intermetallic NiHg4 [Im-3m], r2SCAN-relaxed structure
functional: HSE06 + Boltzmann transport with a constant mean free path
remark: not checked against measurements
transverse orbital magnetoresistance Δρ/ρ at Bλ = 100 T nm (averaged over three axes): 1.9 %
transverse orbital magnetoresistance Δρ/ρ at Bλ = 1000 T nm (averaged over three axes): 79 %
longitudinal orbital magnetoresistance Δρ/ρ at Bℓ = 100 T nm, averaged over three axes: 1.2 %
longitudinal orbital magnetoresistance Δρ/ρ at Bℓ = 1000 T nm, averaged over three axes: 21 %